Simulation summary

Pd₁₄ZnAs (space group Amm2), Rh on the Pd site (site 1 of 7), 1 in every 28 substituted by DFT-HSE06 => average DOS within approximately ±0.4 eV of the Fermi level 0.696 states/eV per atom
Hf₂TiN₂ (space group C2/m) by rev-vdW-DF2 => average DOS within approximately ±0.4 eV of the Fermi level 0.441 states/eV per atom
YNi2Al2 (space group I4/mmm), neutral Al-on-Ni antisite (4-fold site), 30-atom cell by DFT-r2SCAN => average DOS within approximately ±0.4 eV of the Fermi level 0.647 states/eV per atom
Y6SiS5 (space group C2/m), In substituting for Y (site 1 of 2), 1 in 18 by HISS => average DOS within approximately ±0.4 eV of the Fermi level 0.282 states/eV per atom
Ir₅Rh₄Co (space group P4/mmm) by DFT-HSE06 => average DOS within approximately ±0.4 eV of the Fermi level 0.751 states/eV per atom, spin polarization P close to the Fermi level 0.16 %, max. atomic spin moment m_s 2.336 μ_B
1T-vanadium(IV) selenide (space group P3̄m1), Sb on the Se site, 1 in every 18 substituted by DFT (LDA) => average DOS within approximately ±0.4 eV of the Fermi level 0.752 states/eV per atom, spin polarization P close to the Fermi level 3.50 %, total magnetization of the cell 3.667 μ_B, max. atomic spin moment m_s 0.798 μ_B
NaTi7Al4N4 (space group P-3m1), middle pair by DFT-PBEsol => average DOS within approximately ±0.4 eV of the Fermi level 0.448 states/eV per atom, defect–defect interaction energy (negative if attractive) 0.329 eV
Nb₅S₄ (space group I4/m), P on the S site, 1 in every 12 substituted by DFT-PBEsol => average DOS within approximately ±0.4 eV of the Fermi level 0.486 states/eV per atom
tetraberyllium boride (space group P4/nmm), neutral B antisite on the Be site (11-fold site), 40-atom supercell by HSE12s => average DOS within approximately ±0.4 eV of the Fermi level 0.084 states/eV per atom
La₂Pd₃ZnGe₄ (space group C222), In on the Ge site (site 2 of 3), 1 in every 12 substituted by DFT-r2SCAN => average DOS within approximately ±0.4 eV of the Fermi level 0.395 states/eV per atom
BaB₂VO₆ (space group R3̄), Si on the B site, 1 in every 8 substituted by DFT-PBEsol => average DOS within approximately ±0.4 eV of the Fermi level 0.339 states/eV per atom, spin polarization P close to the Fermi level 99.85 %, total magnetization of the cell 5 μ_B, max. atomic spin moment m_s 1.238 μ_B
TaNbSi2P2 (space group P4mm) by DFT-PBEsol => average DOS within approximately ±0.4 eV of the Fermi level 0.228 states/eV per atom
Sc₄NiPt₃Pd₄Zn₂Cd₂ (space group Fmm2) by DFT-PBEsol => average DOS within approximately ±0.4 eV of the Fermi level 0.434 states/eV per atom, excess enthalpy over a mechanical mixture of P4̄m2 Sc₂Pt₂Pd₂ZnCd and P4̄m2 Sc₂Ni₂Pd₂ZnCd 2.355 meV atom⁻¹
AuCu₂ (space group I4/mmm), Ag on the Au site, 6.25% Ag doping by DFT-PBEsol => average DOS within approximately ±0.4 eV of the Fermi level 0.312 states/eV per atom
W₂V₂S₅Te₃ (space group Pm), neutral vacant W site (4-fold site), 24-atom supercell by HSE06+D3(BJ) => average DOS within approximately ±0.4 eV of the Fermi level 0.305 states/eV per atom
YbCoIn₅ (space group P4/mmm), neutral vacant In site (12-fold site), 28-atom supercell by DFT-HSE06 (remark: doubtful) => average DOS within approximately ±0.4 eV of the Fermi level 0.416 states/eV per atom
Hf₃Zr₂CN₄ (space group R3m) by DFT-HSE06 => average DOS within approximately ±0.4 eV of the Fermi level 0.240 states/eV per atom
Mn₅Fe₃Co₄Sn₂Si₂ (space group I4̄2m) by DFT-PBEsol => average DOS within approximately ±0.4 eV of the Fermi level 1.040 states/eV per atom, spin polarization P close to the Fermi level 25.57 %, G_Hill 89.17 GPa, isotropic Young's modulus in the Voigt–Reuss–Hill (VRH) scheme 235.6 GPa, maximum zone-centre vibrational frequency of the computational cell 360.9 cm^-1, max. atomic spin moment m_s 2.858 μ_B
NbVW₂ (space group F4̄3m) by DFT-PBEsol => average DOS within approximately ±0.4 eV of the Fermi level 0.838 states/eV per atom
ZrGa2-type TiAl₂ by r2SCAN+D3(BJ)-ATM => average DOS within approximately ±0.4 eV of the Fermi level 0.432 states/eV per atom
Ti₂CN (space group P3m1), Hf on the Ti site (site 6 of 6), 1 in every 24 substituted by DFT-PBEsol => average DOS within approximately ±0.4 eV of the Fermi level 0.305 states/eV per atom
MgScPdNi (space group F-43m), neutral Ni vacancy, 32-atom cell by DFT-PBEsol => average DOS within approximately ±0.4 eV of the Fermi level 0.624 states/eV per atom
4H-niobium(IV) selenide, Zn on the Nb site (site 1 of 3), 25% Zn doping by MS-B86bl => average DOS within approximately ±0.4 eV of the Fermi level 0.617 states/eV per atom
CaIrAl4Si2 (space group P4/mmm) by DFT-r2SCAN => average DOS within approximately ±0.4 eV of the Fermi level 0.201 states/eV per atom